At the rev-vdW-DF2 level, atomic O adsorbed on Ru(10-15) precovered with 1.2 chd per nm² (1.69 nm² cell, chd: 1,3-cyclohexadiene) shows a d<sub>min</sub>(O–Ru), adsorbate O to surface Ru of 1.89 Å.